SnSi6 (Cm), neutral Si vacancy (site 1 of 12), 42-atom cell by vdW-DF2 => calculated E_gap (HOMO-LUMO) 0.000 eV
HgZn2SeTe2 (#156) by vdW-DF-cx => calculated E_gap (HOMO-LUMO) 0.000 eV
D019 trititanium aluminide, W substitutional on Ti, 1 out of 18 by DFT-PBEsol => calculated E_gap (HOMO-LUMO) 0.000 eV
CsB2TaO6 (Pmn21), P substituting for O (site 1 of 4), 1 in 24 by DFT-r2SCAN => calculated E_gap (HOMO-LUMO) 0.685 eV
PbSnSeTe (#25), neutral vacancy on the Sn sublattice (next to 4 Se and 2 Te), 32-atom host supercell by DFT-HSE06 => calculated E_gap (HOMO-LUMO) 0.000 eV
ordered Sn0.0625Ge0.0625Si0.875 (#8), neutral Cu in an interstitial position, 48-atom host supercell by DFT (LDA) => calculated E_gap (HOMO-LUMO) 0.000 eV
Pb2CdSeTe2 (#164) by DFT (LDA) => calculated E_gap (HOMO-LUMO) 0.084 eV
Ge7S3Se4 (#8), neutral vacancy on the Se sublattice (site 3 of 4), 42-atom host supercell by DFT-HSE06 => calculated E_gap (HOMO-LUMO) 0.000 eV
TiSi3O8 (Pmmm), neutral Si vacancy (site 1 of 3), 36-atom cell by DD-RSH-CAM => calculated E_gap (HOMO-LUMO) 3.074 eV, total magnetization of the cell 4 μB, largest local spin magnetic moment μ_spin 0.742 μB
Ga5Al2As6Sb (R3m), Sn substituting for Al (next to 4 As), 1 in 6 by DFT-HSE06 => calculated E_gap (HOMO-LUMO) 0.000 eV
Ca2CrPO7 (#8) by HISS => calculated E_gap (HOMO-LUMO) 3.360 eV, largest local spin magnetic moment μ_spin 0.850 μB
beta-lithium orthotantalate, Re substitutional on Ta, 1 out of 4 by GW (G0W0 from r2SCAN) => calculated E_gap (HOMO-LUMO) 2.463 eV
MoSTe (#156) by HSEsol => calculated E_gap (HOMO-LUMO) 0.146 eV
wurtzite boron phosphide, Sn substitutional on B, 2.78% Sn doping by GFN1-xTB (tight binding) => calculated E_gap (HOMO-LUMO) 0.000 eV
Si8C7Ge (F-43m), P substituting for C (site 2 of 2), 1 in 28 by DFT-HSE06 (remark: doubtful: the moment doesn't fit the electron count, so bands are partly filled on this k-mesh) => calculated E_gap (HOMO-LUMO) 0.000 eV, total magnetization of the cell 0.750 μB, largest local spin magnetic moment μ_spin 0.006 μB
MgO (magnesium oxide) (#225), Co substitutional on Mg, 1 out of 27 by DFT-HSE06 => calculated E_gap (HOMO-LUMO) 3.663 eV, total magnetization of the cell 3 μB, largest local spin magnetic moment μ_spin 2.685 μB
Al6P5Sb (#156), S substitutional on P (site 5 of 5), 1 out of 15 by DFT-r2SCAN => calculated E_gap (HOMO-LUMO) 0.000 eV
Sr3Cu2Zn2Sb4 (#164), Cd substitutional on Cu, 1 out of 8 by DFT (LDA) => calculated E_gap (HOMO-LUMO) 0.000 eV
stannite CZTSe by HISS => calculated E_gap (HOMO-LUMO) 1.020 eV
MgLu2TiO6 (#14), Fe substitutional on Ti, 1 out of 4 by HSEsol => calculated E_gap (HOMO-LUMO) 2.278 eV, total magnetization of the cell 4 μB, largest local spin magnetic moment μ_spin 3.368 μB
In4Ga2AsSb5 (#156), Hg substitutional on In (site 2 of 4), 1 out of 12 by DFT-HSE06 => calculated E_gap (HOMO-LUMO) 0.000 eV
scheelite-type barium tungstate, Mg substitutional on W, 12.5% Mg doping by DFT-HSE06 => calculated E_gap (HOMO-LUMO) 3.014 eV, total magnetization of the cell 4 μB, largest local spin magnetic moment μ_spin 0.841 μB
monoclinic zinc tungstate, P substitutional on Zn, 1 out of 8 by CAM-B3LYP => calculated E_gap (HOMO-LUMO) 4.784 eV, total magnetization of the cell 1 μB
alpha-MoO3 (Pnma), Fe substituting for Mo, 25% Fe by DFT-HSE06 => calculated E_gap (HOMO-LUMO) 0.800 eV, total magnetization of the cell 2 μB, largest local spin magnetic moment μ_spin 1.890 μB